formula & space group & case & functional & separation of the indium–antimony neighbours most extended by the load when sheared to 17.5% strain [Å] & separation of the indium–antimony neighbours most extended by the load when sheared to 21% strain [Å] & separation of the indium–antimony neighbours most extended by the load when sheared to 24.5% strain [Å] & separation of the indium–antimony neighbours most extended by the load when sheared to 28% strain [Å] & separation of the indium–antimony neighbours most extended by the load when sheared to 29.8% strain [Å] & separation of the indium–antimony neighbours most extended by the load when sheared to 31.5% strain [Å] \\
\hline
indium phosphide InP & F$\bar{4}$3m & ordered alloy with Sb on 1 of 8 P sites, charge-neutral In$_{8}$P$_{7}$Sb cell with F$\bar{4}$3m symmetry, sheared on the (111) plane in the [11$\bar{2}$] direction, remaining stresses relaxed to zero & r²SCAN & 2.749 & 2.760 & 2.772 & 2.787 & 2.796 & 2.812 \\